Calculated properties

According to r2SCAN meta-GGA, orthorhombic TiWCoRu5Al4 (Pmm2) has an average bond length from Co to its 8 closest atoms of 2.575 Å.